DFT results

bixbyite In₂O₃, Sc_In defect, charge +1, spin 1/2, on the In site with 6 O at a mean 2.19 Å, about C1 symmetry, nucleus: In with 6 O at 2.12 to 2.21 Å, 2.21 Å from the atom with the most spin; r²SCAN on HSE06 geometries; e²Qq/h of ¹¹⁵In -92.8 MHz; net unpaired spin inside the atomic Voronoi polyhedron -0.008 electrons
InGaZnO4 (P2/m), P on O's site, Ga and Zn ordered in rows, charge 0, spin 1/2, on the O site with 2 Ga and 2 Zn at a mean 2.03 Å, about Cs symmetry, nucleus: In with 6 O at 2.13 to 2.24 Å, 3.44 Å from the atom with the most spin; DD-PBE0 on HSE06 geometries (remark: this charge is never the stable one); e²Qq/h of ¹¹⁵In 170 MHz; net unpaired spin inside the atomic Voronoi polyhedron 0.001 electrons